Simulation summary

Task: estimate the r²SCAN+rVV10 with HSE06 band edges result for Ba vacancy in BaSe2 (space group C2/c) (remark: further charges may be stable).
Answer: charge-state transition level (2+/+) referenced to the VBM 0.06 eV, charge-state transition level (2+/+) under the CBM 1.58 eV, charge-state transition level (+/0) referenced to the VBM 0.52 eV, charge-state transition level (+/0) under the CBM 1.12 eV, charge-state transition level (0/-) referenced to the VBM 0.63 eV and charge-state transition level (0/-) under the CBM 1.01 eV

Task: estimate the r²SCAN with HSE06 band edges result for interstitial Zn in alpha-ZnP2O6 (space group C2/c) (remark: further charges may be stable).
Answer: charge-state transition level (2+/+) referenced to the VBM 5.06 eV, charge-state transition level (2+/+) under the CBM 2.02 eV, charge-state transition level (+/0) referenced to the VBM 5.23 eV and charge-state transition level (+/0) under the CBM 1.85 eV

Task: estimate the r²SCAN with HSE06 band edges result for interstitial O in HoAsO4 (space group I41/amd) (remark: 4f levels left out).
Answer: charge-state transition level (2+/+) referenced to the VBM 0.34 eV, charge-state transition level (2+/+) under the CBM 5.74 eV, charge-state transition level (+/0) referenced to the VBM 1.39 eV, charge-state transition level (+/0) under the CBM 4.68 eV, charge-state transition level (0/-) referenced to the VBM 3.10 eV and charge-state transition level (0/-) under the CBM 2.97 eV

Task: estimate the r²SCAN with HSE06 band edges result for Sb-site C (C(Sb)) in half-Heusler ScPdSb.
Answer: charge-state transition level (0/-) referenced to the VBM 0.02 eV and charge-state transition level (0/-) under the CBM 0.45 eV

Task: estimate the HSE06 result for the vacancy–La complex (v(Ca)–La(Ca)) in CaF₂ (space group Fm3̄m).
Answer: charge-state transition level (0/-) referenced to the VBM 1.48 eV and charge-state transition level (0/-) under the CBM 7.97 eV

Q: What does HSE06 give for an Ag vacancy defect (v(Ag)) in AgCuCdSnSe₄ (space group I4̄)?
A: The charge-state transition level (0/-) referenced to the VBM is 0.03 eV and the charge-state transition level (0/-) under the CBM is 0.58 eV.

Task: estimate the HSE06 result for H at an interstitial site (Hᵢ) in Ba₃Sr₃Sb₂N₂ (space group P6₃/mmc).
Answer: charge-state transition level (+/-) referenced to the VBM 1.24 eV and charge-state transition level (+/-) under the CBM 0.11 eV

Q: What does HSE06 give for As on Se's site in trigonal Se (space group P3121)?
A: The charge-state transition level (0/-) referenced to the VBM is 0.75 eV and the charge-state transition level (0/-) under the CBM is 0.82 eV.

Q: What does HSE06 give for S-site Cl (Cl(S)) in RbBS₃ (space group P2₁/c) (Wyckoff position 4e at (0.06, 0.7, 0.87))?
A: The charge-state transition level (+/-) referenced to the VBM is 1.57 eV and the charge-state transition level (+/-) under the CBM is 1.90 eV.

Task: estimate the r²SCAN with HSE06 band edges result for a Ga vacancy defect (v(Ga)) in delafossite CuGaO₂ (space group R3̄m) (remark: further charges may be stable).
Answer: charge-state transition level (-/2-) referenced to the VBM 0.45 eV, charge-state transition level (-/2-) under the CBM 2.00 eV, charge-state transition level (2-/3-) referenced to the VBM 0.80 eV and charge-state transition level (2-/3-) under the CBM 1.65 eV

Q: What does DD-RSH-CAM give for a Se vacancy defect (v(Se)) in Zn₂SeS (space group P3m1)?
A: The charge-state transition level (2+/0) referenced to the VBM is 1.49 eV, the charge-state transition level (2+/0) under the CBM is 1.80 eV, the charge-state transition level (0/2-) referenced to the VBM is 3.13 eV and the charge-state transition level (0/2-) under the CBM is 0.16 eV.

Task: estimate the PBE0 result for the vacancy–P complex (v(Ge)–P(Ge)) in alpha-quartz GeO₂ (space group P3₁21) (remark: the host may rearrange around P_Ge–v_Ge(0); P_Ge–v_Ge can rearrange into a lower defect).
Answer: charge-state transition level (0/-) referenced to the VBM 3.70 eV

Q: What does r²SCAN with HSE06 band edges give for O-site Cl (Cl(O)) in LiNbO3-type ZnGeO₃ (space group R3c)?
A: The charge-state transition level (+/0) referenced to the VBM is 3.67 eV and the charge-state transition level (+/0) under the CBM is 0.01 eV.

Q: What does r²SCAN+rVV10 with HSE06 band edges give for a Te-on-Cd antisite defect (Te(Cd)) in MgCdTe₂ (space group I4̄2d) (remark: further charges may be stable)?
A: The charge-state transition level (2+/+) referenced to the VBM is 0.28 eV, the charge-state transition level (2+/+) under the CBM is 2.17 eV, the charge-state transition level (+/0) referenced to the VBM is 0.69 eV, the charge-state transition level (+/0) under the CBM is 1.76 eV, the charge-state transition level (0/2-) referenced to the VBM is 1.67 eV and the charge-state transition level (0/2-) under the CBM is 0.78 eV.

Task: estimate the r²SCAN+rVV10 with HSE06 band edges result for N on Te's site in BiSiTe3 (space group R-3).
Answer: charge-state transition level (0/-) referenced to the VBM 0.02 eV and charge-state transition level (0/-) under the CBM 1.22 eV

Task: estimate the r²SCAN with HSE06 band edges result for Ba-site Y (Y(Ba)) in Ruddlesden–Popper BaLa₂In₂O₇.
Answer: charge-state transition level (+/-) referenced to the VBM 3.82 eV and charge-state transition level (+/-) under the CBM 0.26 eV